First-principles data

monoclinic HfO₂, Ta-for-Hf substitution (TaHf), charge 0, spin 1/2, about C1 symmetry, nucleus: O with 1 Ta at 2.15 Å and 3 Hf at 2.15 to 2.24 Å, 2.15 Å from the atom with the most spin
functional: r²SCAN on HSE06 geometries
remark: the sign means little, as η is near 1
e²qQ/h for ¹⁷O: 1.10 MHz

α-quartz O₂Si (P3₂21), Sc-for-Si substitution (ScSi), charge +1, spin 1, about C1 symmetry, nucleus: O with 1 Si at 1.67 Å and 1 Sc at 2.18 Å, 2.9 Å from the atom with the most spin
functional: r²SCAN on HSE06 geometries
remark: a lower, rearranged state exists
e²qQ/h for ¹⁷O: -11.9 MHz
net unpaired spin inside the atomic Voronoi polyhedron: 0.740 electrons

sapphire (Al₂O₃), O–C complex (Oᵢ–C_Al), charge +2, spin 1/2, about C1 symmetry, nucleus: O with 1 O at 1.40 Å and 1 C at 1.41 Å, part of the defect, 2.08 Å from the atom with the most spin
functional: HSE
remark: the sign means little, as η is near 1
e²qQ/h for ¹⁷O: 17.7 MHz
nuclear quadrupole coupling asymmetry η: 0.97